DFT results

According to r2SCAN, HfTi4C2N3 [R3m, rhombohedral] (under biaxial strain of -0.5% in the (0001) plane) has a density of states within about 0.2 eV of the Fermi level of 0.275 states/eV per atom, an energy relative to the unstrained cell of 1.075 meV/atom and a mean in-plane stress, positive in tension of -3.064 GPa.
At the PBE level, ordered FeSe0.5Te0.5 [P-6m2, hexagonal] (keeping the Cd2SeTe lattice) shows a density of states within about 0.2 eV of the Fermi level of 1.206 states/eV per atom, a mean Fermi velocity of 1.600 10⁵ m/s, a spin polarisation near the Fermi level of -38.15 % and a largest spin moment on one atom of 3.238 μB.
At the revPBE level, Cd3In2 [P-3m1] shows a density of states within about 0.2 eV of the Fermi level of 0.402 states/eV per atom.
According to PBE, CoHf2 [Fm-3m, cubic] has a density of states within about 0.2 eV of the Fermi level of 0.878 states/eV per atom, a mean Fermi velocity of 3.405 10⁵ m/s, a shear modulus (Hill average) of 24.07 GPa, a Young's modulus (Hill average) of 67.86 GPa, an elastic constant C11 of 230.5 GPa and an elastic constant C12 of 72.35 GPa.